DFT results

In the lab, KTa0.5Nb0.5O3 (alloy) shows a band gap of 3.6 eV. PBE predicts that ordered KTa0.5Nb0.5O3 in P4/mmm has a calculated band gap of 1.58 eV.